Computed values

With DFT (r2SCAN), we obtain for ε-Ag₃Sn an average volume of silver atoms by Bader partitioning of 18.1 Å3 and an average volume of tin atoms by Bader partitioning of 20.8 Å3.

With r²SCAN+rVV10, we obtain for Ag3SnCl7 (space group Cm) an average volume of silver atoms by Bader partitioning of 21.5 Å3, an average volume of tin atoms by Bader partitioning of 12.7 Å3 and an average volume of chlorine atoms by Bader partitioning of 26.5 Å3.

Calculations on Sr₃In₂Sn₄ (space group C2/m, #12) with DFT (r2SCAN) yield an average volume of strontium atoms by Bader partitioning of 21.9 Å3, an average volume of indium atoms by Bader partitioning of 29.0 Å3 and an average volume of tin atoms by Bader partitioning of 40.6 Å3.

Calculations on AgBiNpS₄ (space group Imma, #74) with r²SCAN+rVV10 yield an average volume of silver atoms by Bader partitioning of 23.8 Å3, an average volume of bismuth atoms by Bader partitioning of 21.7 Å3, an average volume of neptunium atoms by Bader partitioning of 19.2 Å3 and an average volume of sulfur atoms by Bader partitioning of 28.9 Å3.

Calculations on SrFe₂Al₉ (space group P6/mmm, #191) with DFT (r2SCAN) yield an average volume of strontium atoms by Bader partitioning of 20.8 Å3, an average volume of iron atoms by Bader partitioning of 34.5 Å3 and an average volume of aluminum atoms by Bader partitioning of 13.6 Å3.

Calculations on LaMg2CuAu4 (space group R-3m) with DFT (r2SCAN) yield an average volume of lanthanum atoms by Bader partitioning of 22.6 Å3, an average volume of magnesium atoms by Bader partitioning of 6.0 Å3, an average volume of copper atoms by Bader partitioning of 12.5 Å3 and an average volume of gold atoms by Bader partitioning of 27.8 Å3.

With DFT (r2SCAN), we obtain for Ag₂PdGaF₆ (space group P1̄, #2) an average volume of silver atoms by Bader partitioning of 17.9 Å3, an average volume of palladium atoms by Bader partitioning of 17.1 Å3, an average volume of gallium atoms by Bader partitioning of 6.4 Å3 and an average volume of fluorine atoms by Bader partitioning of 12.1 Å3.

With DFT (r2SCAN), we obtain for ScCoAl (space group Amm2, #38) an average volume of scandium atoms by Bader partitioning of 11.5 Å3, an average volume of cobalt atoms by Bader partitioning of 19.6 Å3 and an average volume of aluminum atoms by Bader partitioning of 15.6 Å3.

Calculations on CeP5O14 (space group Pmna) with r²SCAN+U yield an average volume of cerium atoms by Bader partitioning of 17.4 Å3, an average volume of phosphorus atoms by Bader partitioning of 2.9 Å3 and an average volume of oxygen atoms by Bader partitioning of 16.4 Å3.

With r²SCAN+rVV10, we obtain for C₁₂H₁₅N₃O₄ (space group P1, #1) an average volume of carbon atoms by Bader partitioning of 8.5 Å3, an average volume of hydrogen atoms by Bader partitioning of 5.2 Å3, an average volume of oxygen atoms by Bader partitioning of 15.9 Å3 and an average volume of nitrogen atoms by Bader partitioning of 13.8 Å3.

With r²SCAN+U, we obtain for SrLaCuGaO₅ (space group Cc, #9) an average volume of strontium atoms by Bader partitioning of 16.5 Å3, an average volume of lanthanum atoms by Bader partitioning of 18.0 Å3, an average volume of copper atoms by Bader partitioning of 8.9 Å3, an average volume of gallium atoms by Bader partitioning of 9.4 Å3 and an average volume of oxygen atoms by Bader partitioning of 14.0 Å3.

With DFT (r2SCAN), we obtain for NaBaUN₃ (space group C2/c, #15) an average volume of sodium atoms by Bader partitioning of 9.1 Å3, an average volume of barium atoms by Bader partitioning of 25.8 Å3, an average volume of uranium atoms by Bader partitioning of 18.0 Å3 and an average volume of nitrogen atoms by Bader partitioning of 18.2 Å3.

With DFT (r2SCAN), we obtain for Na4Ru(NO2)6·H2O (space group C2/c) an average volume of sodium atoms by Bader partitioning of 8.7 Å3, an average volume of ruthenium atoms by Bader partitioning of 12.7 Å3, an average volume of nitrogen atoms by Bader partitioning of 7.4 Å3, an average volume of hydrogen atoms by Bader partitioning of 1.8 Å3 and an average volume of oxygen atoms by Bader partitioning of 16.0 Å3.

With DFT (r2SCAN), we obtain for cubic double perovskite strontium zinc tungstate an average volume of strontium atoms by Bader partitioning of 16.2 Å3, an average volume of zinc atoms by Bader partitioning of 8.1 Å3, an average volume of tungsten atoms by Bader partitioning of 8.3 Å3 and an average volume of oxygen atoms by Bader partitioning of 12.8 Å3.

With r²SCAN+U, we obtain for Ba2MnSi2O7 (space group P42/mnm) an average volume of barium atoms by Bader partitioning of 24.8 Å3, an average volume of manganese atoms by Bader partitioning of 12.6 Å3, an average volume of silicon atoms by Bader partitioning of 2.9 Å3 and an average volume of oxygen atoms by Bader partitioning of 17.0 Å3.

With DFT (r2SCAN), we obtain for Y₁₂Co₆Zn (space group Im3̄, #204) an average volume of yttrium atoms by Bader partitioning of 20.3 Å3, an average volume of cobalt atoms by Bader partitioning of 26.0 Å3 and an average volume of zinc atoms by Bader partitioning of 41.2 Å3.

Calculations on Nd2TeS2 (space group P-3m1) with r²SCAN+rVV10 yield an average volume of neodymium atoms by Bader partitioning of 20.1 Å3, an average volume of tellurium atoms by Bader partitioning of 44.3 Å3 and an average volume of sulfur atoms by Bader partitioning of 29.6 Å3.

With DFT (r2SCAN), we obtain for Ag₂Zn₂Ga (space group C2/c, #15) an average volume of silver atoms by Bader partitioning of 17.7 Å3, an average volume of zinc atoms by Bader partitioning of 13.8 Å3 and an average volume of gallium atoms by Bader partitioning of 15.7 Å3.

With DFT (r2SCAN), we obtain for Zr₄ZnSi (space group P4/mcc, #124) an average volume of zirconium atoms by Bader partitioning of 19.0 Å3, an average volume of zinc atoms by Bader partitioning of 20.7 Å3 and an average volume of silicon atoms by Bader partitioning of 21.8 Å3.

With DFT (r2SCAN), we obtain for Nb₁₄ZnSn (space group P4/mmm, #123) an average volume of niobium atoms by Bader partitioning of 17.8 Å3, an average volume of zinc atoms by Bader partitioning of 16.8 Å3 and an average volume of tin atoms by Bader partitioning of 22.8 Å3.

With DFT (r2SCAN), we obtain for Ba₂Sr₅B₄S₁₃ (space group C2/c, #15) an average volume of barium atoms by Bader partitioning of 26.3 Å3, an average volume of strontium atoms by Bader partitioning of 18.9 Å3, an average volume of boron atoms by Bader partitioning of 4.1 Å3 and an average volume of sulfur atoms by Bader partitioning of 31.6 Å3.

Calculations on CuGa₃P₂Se₂ (space group P4̄m2, #115) with DFT (r2SCAN) yield an average volume of copper atoms by Bader partitioning of 15.0 Å3, an average volume of gallium atoms by Bader partitioning of 14.8 Å3, an average volume of phosphorus atoms by Bader partitioning of 26.0 Å3 and an average volume of selenium atoms by Bader partitioning of 28.3 Å3.

With DFT (r2SCAN), we obtain for AgBO2 (space group Cc) an average volume of silver atoms by Bader partitioning of 21.4 Å3, an average volume of boron atoms by Bader partitioning of 1.7 Å3 and an average volume of oxygen atoms by Bader partitioning of 16.5 Å3.

With DFT (r2SCAN), we obtain for YNi3B (space group Imma) an average volume of yttrium atoms by Bader partitioning of 15.2 Å3, an average volume of nickel atoms by Bader partitioning of 14.5 Å3 and an average volume of boron atoms by Bader partitioning of 8.6 Å3.

Calculations on YCoNiB₂ (space group I4̄m2, #119) with DFT (r2SCAN) yield an average volume of yttrium atoms by Bader partitioning of 13.7 Å3, an average volume of cobalt atoms by Bader partitioning of 11.3 Å3, an average volume of nickel atoms by Bader partitioning of 11.3 Å3 and an average volume of boron atoms by Bader partitioning of 11.2 Å3.

Calculations on LiYbBi (space group Pnma, #62) with r²SCAN+rVV10 yield an average volume of lithium atoms by Bader partitioning of 3.8 Å3, an average volume of ytterbium atoms by Bader partitioning of 19.7 Å3 and an average volume of bismuth atoms by Bader partitioning of 50.6 Å3.

With r²SCAN+rVV10, we obtain for Rb3Sc2TiTe6 (space group C2/m) an average volume of rubidium atoms by Bader partitioning of 29.0 Å3, an average volume of scandium atoms by Bader partitioning of 12.0 Å3, an average volume of titanium atoms by Bader partitioning of 12.5 Å3 and an average volume of tellurium atoms by Bader partitioning of 45.4 Å3.

With DFT (r2SCAN), we obtain for YPt₂Au (space group I4/mmm, #139) an average volume of yttrium atoms by Bader partitioning of 12.7 Å3, an average volume of platinum atoms by Bader partitioning of 20.2 Å3 and an average volume of gold atoms by Bader partitioning of 19.3 Å3.

Calculations on HfTi₂Se₆ (space group P3̄1m, #162) with r²SCAN+rVV10 yield an average volume of hafnium atoms by Bader partitioning of 12.8 Å3, an average volume of titanium atoms by Bader partitioning of 9.6 Å3 and an average volume of selenium atoms by Bader partitioning of 29.4 Å3.

Calculations on Sr₂AuZn (space group Amm2, #38) with DFT (r2SCAN) yield an average volume of strontium atoms by Bader partitioning of 23.2 Å3, an average volume of gold atoms by Bader partitioning of 41.3 Å3 and an average volume of zinc atoms by Bader partitioning of 33.5 Å3.

With DFT (r2SCAN), we obtain for Ti₁₂Al₃Sn (space group Pmmm, #47) an average volume of titanium atoms by Bader partitioning of 14.9 Å3, an average volume of aluminum atoms by Bader partitioning of 23.6 Å3 and an average volume of tin atoms by Bader partitioning of 28.6 Å3.

Calculations on CuNi₂S₃ (space group Fdd2, #43) with DFT (r2SCAN) yield an average volume of copper atoms by Bader partitioning of 12.7 Å3, an average volume of nickel atoms by Bader partitioning of 12.0 Å3 and an average volume of sulfur atoms by Bader partitioning of 21.0 Å3.